| formula | space group | functional | net magnetic moment μ [μB per atom] |
|---|---|---|---|
| Ca<sub>2</sub>Hf<sub>3</sub>Ta<sub>2</sub>O<sub>13</sub> | P1, No. 1 | r2SCAN meta-GGA | 0.0 |
| Na<sub>3</sub>Ni<sub>2</sub>SbO<sub>6</sub> | C2/m, No. 12 | DFT (PBE) | 0.0 |